Calculated properties

formula & symmetry & system & theory & harmonic wavenumber (64-site cell, one k-point) [cm-1] \\
\hline
diamond cubic Si & Fd-3m & Pt_Si–O_i, charge +1, Cs symmetry, local vibrational mode: the 2nd highest of 2, mostly of atoms other than the defect's O & PBEsol at r2SCAN's lattice & 581 \\